First-principles data

We ran DFT-PBEsol on CsRbY2Se4 (space group P-6m2) and found that its formation energy from the elements is -1.76 eV/atom.

When Ca4Zn4Si3Ge (space group Imm2, orthorhombic) is calculated with DFT-PBEsol, the formation energy from the elements is -0.50 eV/atom.

We ran GAM on Li3PO4 (space group I-42m) and found that its formation energy from the elements is -2.21 eV/atom. As measured, Li3PO4 (phase not stated) has a formation enthalpy of -2095.8 kJ/mol (298.15 K).

When ZrPdNiGa (space group F-43m, cubic) is calculated with DFT-PBEsol, the formation energy from the elements is -0.63 eV/atom.

We ran DFT (LDA) on BaGe2Si2 (space group P-3m1, trigonal) and found that its formation energy from the elements is -0.21 eV/atom.

When Ni2GaAl (space group P4/mmm, tetragonal) is calculated with vdW-DF-cx, the formation energy from the elements is -0.55 eV/atom.

When HfGaGe (space group Imma, orthorhombic) is calculated with DFT-PBEsol, the formation energy from the elements is -0.18 eV/atom.

When MgZn3Se3Te (space group Cm) is calculated with DFT-PBEsol, the formation energy from the elements is -0.70 eV/atom.

We ran SevenNet-l3i5+D3(BJ) (machine-learned potential) on LiSrAs (space group P63/mmc, hexagonal) and found that its formation energy from the elements is -1.07 eV/atom.

We ran DFT (LDA) on Cd3Zr (space group P4/mmm, tetragonal) and found that its formation energy from the elements is -0.14 eV/atom.

When Ca3NiAl3Si2 (space group P-62m) is calculated with SCAN, the formation energy from the elements is -0.48 eV/atom.

When CdWN2 (space group P63mc, hexagonal) is calculated with BEEF-vdW, the formation energy from the elements is -0.02 eV/atom.

When Au2NiIn (space group I-4m2) is calculated with hybrid DFT (HSE06) (remark: doubtful: it includes the strain energy of another functional's geometry), the formation energy from the elements is -0.09 eV/atom.

We ran DFT-PBEsol on AgBiO2 (space group R-3m) and found that its formation energy from the elements is -0.73 eV/atom.

We ran hybrid DFT (HSE06) on Zr4PdZn (space group P4/mmm, tetragonal) and found that its formation energy from the elements is -0.40 eV/atom.

We ran rev-vdW-DF2 on La2CuAl (space group Pmm2, orthorhombic) (remark: doubtful: it includes the strain energy of another functional's geometry) and found that its formation energy from the elements is -0.19 eV/atom.

When SrNaN (space group Cmcm, orthorhombic) is calculated with DFT-PBEsol, the formation energy from the elements is 0.02 eV/atom.

When Mg2LaCu (space group F-43m, cubic) is calculated with LAK, the formation energy from the elements is -0.11 eV/atom.

We ran vdW-DF-cx on ScZr2Al (space group P4/mmm, tetragonal) (remark: doubtful: it includes the strain energy of another functional's geometry) and found that its formation energy from the elements is -0.29 eV/atom.

When TaRhNi2 (space group P4/mmm, tetragonal) is calculated with TM, the formation energy from the elements is -0.43 eV/atom.

When TaCoSi (space group F-43m, cubic) is calculated with MS2, the formation energy from the elements is -0.52 eV/atom.

We ran PET-OMat-S (machine-learned potential) on Hf4InPtN2 (space group P-6m2) and found that its formation energy from the elements is -1.18 eV/atom.

When Hf2ZnC (space group P63/mmc, hexagonal) is calculated with r2SCAN+SOC (remark: doubtful: it includes the strain energy of another functional's geometry), the formation energy from the elements is -0.64 eV/atom.

When W3Ru (space group Immm, orthorhombic) is calculated with DFT-PBEsol, the formation energy from the elements is 0.16 eV/atom.